| Crystal | Space group | Case | experiment | Theory | Result |
|---|---|---|---|---|---|
| BaSn2Bi | P4/mmm | - | - | r²SCAN+rVV10 | shear modulus μ 22 GPa; Young's modulus 57 GPa |
| KNiIO6 | P312 | - | - | r²SCAN+U | heat of formation -0.9 eV per atom |
| KCdGeAs2 | P-1 | (110) surface | - | DFT-r2SCAN | E_surf 0.3 J/m² |
| hexagonal ordered Zr₀.₂₅Ti₀.₇₅ | P6₃/mmc, hexagonal | - | Zr0.25Ti0.75 (alloy, α (hcp), P63/mmc): band gap = 0 eV (a metal, no gap) | DFT-r2SCAN | calculated E_gap 0.0 eV |
| CuTi8Sn7F48 | I4/mmm | - | - | PBE0 | mass density 3.00 g/cm³; decomposition energy (negative if stable) 28 meV/atom |
| monoclinic Ir₂La₅O₁₂ (101̄) | C2/m, monoclinic | slab: large | - | DFT-r2SCAN | DFT-r2SCAN CH₃ adsorption energy 0.35 eV |
| rhombohedral HfY₄N₄ (101̄7) | R3̄m, rhombohedral | - | - | DFT-r2SCAN | work function φ 2.6 eV |
| monoclinic V₅TaC₃ (010) | C2/m, monoclinic | - | - | DFT-r2SCAN | E_surf 2.8 J/m² |
| tetragonal Cu₉SrSi₄ (310) | I4/mcm, tetragonal | - | - | DFT-r2SCAN | E_surf 1.5 J/m² |
| monoclinic ordered Mg₀.₄Cd₀.₂Zn₀.₄S | Cm, monoclinic | - | - | the study of doping limits (r²SCAN+rVV10, against HSE06's band edges) | p-type Fermi-level pinning energy above the valence-band maximum 0.14 eV; n-type doping limit below the conduction band minimum 0.20 eV; higher of the two doping limits, each measured into the gap from its band edge 0.20 eV |
| orthorhombic RhCeSi₂ | Cmcm, orthorhombic | - | - | DFT-r2SCAN | net magnetization 0.0 μB/atom |
| cubic AlHfAu₂ (110) | Fm3̄m, cubic | - | - | BEEF-vdW, on RPBE's structures | BEEF-vdW hydrogen adsorption energy E_ads -0.20 eV; E_ads of CO (BEEF-vdW) -1.54 eV; BEEF-vdW adsorption energy of H relative to that of CO 1.33 eV |